When I loss from cyclo[CH(SiI3)CHCHCHCH]* to the surface, giving cyclo[CH(SiI2)CHCHCHCH]* + I*, on Ni/Si-terminated NiSi(111) is calculated with RPBE//rev-vdW-DF2, the activation barrier from the adsorbed reactant is 0.47 eV and the energy of the transition state relative to the gas-phase reactant is -0.05 eV.